Computed values

* S hopping along Si²⁺-O-Si⁴⁺ at a Si(001)/SiO2 interface, model A (across 29: Si-O-Si 171°): HSE06 (CP2K, on relaxed structures) defect formation energy relative to the atom in c-Si 1.39 eV, migration energy 0.66 eV
* a Σ3(112) grain boundary in Mo with O in hole 1: r2SCAN (our DFT code, on a learned potential's structure, mesh ang: 32) grain boundary segregation energy per defect -1.66 eV
* atomic oxygen on the Ir(111) surface following a 30 L O$_{2}$ exposure at 400 K: BEEF-vdW (VASP) adsorption energy E$_{ads}$ of the final O adatoms -0.62 eV, average adsorption energy per O atom -1.27 eV
* a (10-14) grain boundary in Ru with O in hole 1 and C for its roomy atom and S for its tight atom: r2SCAN grain boundary segregation energy per defect -1.37 eV, grain boundary energy -0.539 J/m2, grain boundary excess volume 1.31 angstrom, RA 1.025 fΩ m²